Calculated properties

cubic Cs2SrMgBr6 (Fm-3m, cubic) by r²SCAN+rVV10 => enthalpy of formation -2.27 eV/atom
Rh5Ge3 (Cmmm) by PET-OMat-S (machine-learned potential) => enthalpy of formation -0.40 eV/atom